Q: What does PBEsol give for Ge_Zn in cubic ZnTe (electrically neutral) (remark: from a small supercell, whose images affect the defect strongly)?
A: The direction-independent on-site spring constant k of germanium is 6.3 eV/Å².